Simulation summary

## Ru (P63/mmc), adsorbed atomic H on the (0001) surface, unreconstructed, with the B step (close-packed, with a triangular microfacet), on the vicinal (01-19) surface with terraces 10.5 Å wide on average, between A and B steps in turn, one H per 8.1 Å of step, with H at the step, in an hcp hollow, bonded to 1 Ru of the step's foot and 2 Ru of the terrace
DFT-PBEsol results
z − z(unrelaxed step edge): -1.11 Å
signed horizontal distance from the ideal, unrelaxed step edge (downhill positive): 2.41 Å
nearest H–Ru separation: 1.87 Å

## Cu (Fm-3m), silver impurity atom on the (100) facet, unreconstructed, with the step along [011], on the vicinal (9 -1 1) surface with terraces 11.4 Å wide, one Ag per 7.6 Å of step, with Ag in place of a top-layer Cu atom at the step's foot
DFT-PBEsol results
z − z(unrelaxed step edge): -1.50 Å
signed horizontal distance from the ideal, unrelaxed step edge (downhill positive): 1.43 Å
nearest Ag–Cu separation: 2.54 Å